Simulation summary

Task: estimate the r2SCAN + a Boltzmann size-effect model result for Ca2Pt2Cd (space group Immm) ((100) surface orientation, [010] transport direction, no grain boundaries, purely diffuse surface scattering) (remark: not checked against measurements; its bulk resistivity comes from a calculation that missed its lab check).
Answer: electrical resistivity as a 5 nm thin film at 295 K 20.0 μΩ·cm, electrical resistivity as a 10 nm thin film at 295 K 15.7 μΩ·cm and electrical resistivity as a 20 nm thin film at 295 K 13.2 μΩ·cm